A Hf dopant on an Al site next to a Ga dopant on an Al site in alpha-Al<sub>2</sub>O<sub>3</sub> (charge 0, spin 1/2, about C3 symmetry, nucleus: Al with 6 O at 1.84 to 1.99 Å, 3.37 Å from the atom with the most spin, mean of 3 alike) was studied in PBEsol on HSE06 geometries (remark: this charge is never the stable one), where its ²⁷Al nuclear quadrupole coupling constant (NQCC) equals -2.96 MHz and its atomic spin population (Voronoi partitioning) equals 0.002 electrons.
Ca on Al's site next to S on N's site in wurtzite AlN in P63mc (charge +1, spin 1/2, about Cs symmetry, nucleus: Al with 4 N at 1.85 to 1.97 Å, 1.97 Å from the atom with the most spin) was studied in PBEsol on HSE06 geometries, where its ²⁷Al nuclear quadrupole coupling constant (NQCC) equals 9.33 MHz and its atomic spin population (Voronoi partitioning) equals 0.001 electrons.
Within DD-PBE0 on HSE06 geometries, Al on C's site next to B on C's site in C in Fd-3m (charge +1, spin 1/2, about Cs symmetry, nucleus: Al with 3 C at 1.80 to 1.84 Å and 1 B at 1.92 Å, part of the defect, 1.84 Å from the atom with the most spin) (remark: probably depends on the cell's size; the sign means little, as η is near 1) is found to have a ²⁷Al nuclear quadrupole coupling constant (NQCC) of 24.1 MHz.
A F dopant on an O site next to an Al dopant on a Ti site in rutile TiO<sub>2</sub> (charge +1, spin 1/2, about C1 symmetry, nucleus: Al with 5 O at 1.85 to 1.94 Å and 1 F at 1.92 Å, part of the defect, 1.94 Å from the atom with the most spin) was studied in DD-PBE0 on HSE06 geometries (remark: the sign means little, as η is near 1), where its ²⁷Al nuclear quadrupole coupling constant (NQCC) equals 3.68 MHz.
A Nb dopant on a Hf site next to an Al dopant on a Hf site in baddeleyite-type HfO<sub>2</sub> (charge +1, spin 1/2, about C1 symmetry, nucleus: Al with 6 O at 1.84 to 2.09 Å, part of the defect, 2.07 Å from the atom with the most spin) was studied in HSE (remark: a lower, rearranged state exists; the sign means little, as η is near 1), where its ²⁷Al nuclear quadrupole coupling constant (NQCC) equals -6.15 MHz and its η equals 0.93.